Simulation summary

When the (010) face of SnRhY2 [P21/m] (7.7 Å thick) is calculated with r²SCAN+SOC, the work function φ is 3.36 eV.
We ran DFT-PBEsol on the (110) face of L21 AlTiZr2 (4.8 Å thick) and found that its work function φ is 3.76 eV.
We ran DFT-PBEsol on the (10-10) surface of UHg2 [P6/mmm] (17.6 Å film) and found that its work function φ is 4.52 eV.
We ran DFT-PBEsol on the (11-20) face of BiCdSb [P3m1] (8.5 Å thick) and found that its work function φ is 4.25 eV.
We ran DFT-PBEsol on the (001) surface of Pt3Si [Pnma] (13.8 Å film) and found that its work function φ is 5.04 eV.
We ran OFR2 on a (010) film of Cu5Pd6Ta (~12 Å thick ({110} of the parent tetragonal lattice)) and found that its work function φ is 4.57 eV.
We ran DFT-PBEsol on the (100) surface of Zr2Sn [Pnma] (5.9 Å film) and found that its work function φ is 3.87 eV.
We ran DFT-PBEsol on a (101) film of AuPtCa4 (approximately 12 Å thick, {111} in cubic notation, with strontium replacing the outermost calcium) and found that its work function φ is 2.52 eV.
We ran hybrid DFT (HSE06) on the (100) face of Al3Ir [P42/mnm] (9.8 Å thick) and found that its work function φ is 4.51 eV.
When the (100) face of Ru2BaGe2 [Fddd] (7.9 Å thick) is calculated with AM05, the work function φ is 3.15 eV.
When the (11-20) face of SnPdSe2 [R-3m] (3.9 Å thick) is calculated with r²SCAN+SOC, the work function φ is 4.68 eV.
When the (100) surface of La2Ni2In [P4/mbm] (7.5 Å film) is calculated with DFT-PBEsol, the work function φ is 2.67 eV.